crystal; space group; system; theory; remark; result
Si2Ti; Fddd; freestanding (010) thin film (t = 0.62 nm), with a the shortest axis and c the longest, 9 atomic layers, both faces Si-terminated and cut 0.72 Å above the next Ti layer, with 4.9 H atoms/nm² adsorbed in an ordered layer on the top face, 300 K, current along [10-1]; PBEsol on rescaled r2SCAN geometries; not checked against measurements; "ballistic conductance per width 2.75 G₀/nm; ballistic conductance per cross-sectional area 0.346 ×10¹⁵ S/m²; ratio to the bulk's ballistic conductance per area 0.591; ratio to the bulk's conductivity (at the same constant relaxation time) 0.258; ratio to the clean film's ballistic conductance (along the same crystal direction) 0.756"
outward diffusion of B at the Si-terminated MnP-type RhSi(011) surface; -; axes b < a < c, 1.3 B atoms/nm², from its most stable site up to 2.15 Å deep to that on the surface; BEEF-vdW + harmonic transition-state theory on rescaled rev-vdW-DF2 geometries and vibrations; "not checked against measurements; metastable, as a structure with a displaced host atom lies lower"; "log10 of the rate constant in s⁻¹ (200 °C) 5.7; log10 of the rate constant in s⁻¹ (300 °C) 6.9; log10 of the rate constant in s⁻¹ (400 °C) 7.8"
La2Si2O7 in the amorphous state; -; reaction La-O + H2S → La-SH + H-O of one molecule with one La-O bond, mean over 2 typical bonds; r2SCAN on r2SCAN+rVV10 geometries; "the same calculation in r2SCAN+rVV10 missed its lab check on reaction energies; a learned potential made the glass; the search is unsure in glasses with a metal; at some sites the attacked bond doesn't fully break"; reaction energy (from the free gas and the empty glass, negative if favourable) 1.41 eV
Rh; Fm-3m; randomly placed Nb atoms on Rh sites, 2.9 per 100 lattice sites; r2SCAN on PBEsol geometries; -; density of states at the Fermi level 1.1 states/(eV atom)
hexagonal GaN; -; Ir substituting for Ga (Ir_Ga), charge -1, spin 3/2, about C3v symmetry, nucleus: Ga with 4 N at 1.90 to 1.96 Å, 3.19 Å from the atom with the most spin, mean of 6 alike; PBEsol on HSE06 geometries; -; "quadrupole coupling eQVzz/h of ⁶⁹Ga -12.1 MHz; net spin on the atom (in its Voronoi cell) 0.022 electrons"
gas-phase dissociation Mg(OH)(acac)⁻ → Mg(OH)⁻ + acac; -; acac: acetylacetonato; ωB97M-V//ωB97X-D3(BJ); not checked against measurements; dissociation energy at 0 K 4.26 eV
La- and H-doped o-ZrO2 (Pca2₁), La on 6.25% of cation sites and H on 3.12% of anion sites; -; stress-free, one quasi-random Zr30La2O62H2 cell, uniform polarization reversal with oxygen crossing the cation planes, through Pbcm; r2SCAN; not checked against measurements; "switching barrier 136.1 meV per formula unit; energy of the reversed state relative to the start, with the dopants left in place 0.0 meV per formula unit; spontaneous polarization (half the charge switched along c) 66.7 μC/cm²"
a-InGaZnO (In:Ga:Zn = 3:2:1); -; "In atom (bonded to 5 O; 3.04 Å from the defect) at interstitial H (charge +1; as a hydroxyl; nearest metals In at 2.6 Å, In at 2.6 Å, Ga at 2.6 Å, Ga at 2.7 Å and In at 3.0 Å)"; r2SCAN; "such values missed their lab check, which had only other elements; a learned potential made the glass"; "quadrupole coupling C_Q of ¹¹⁵In 232 MHz; field-gradient asymmetry η 0.78"